Computed values

Compound  Symmetry  Functional  Magnetic moment [μB per atom]
cubic potassium cadmium neptunium oxide (K4CdNp3O12)  Im-3m  r2SCAN+U  0.00